DFT results

Compound	Symmetry	System	Functional	Result
SnSTe	P6_3mc	ε_[1-100] = +2%, uniaxial	HSE06+D3(BJ)	mean atomic volume 25.4 Å³ per atom
RhIr3	Pm-3m	-	DFT (PBEsol)	minimum optical phonon frequency ω_min at the Γ point (imaginary modes negative) 140.5 cm^-1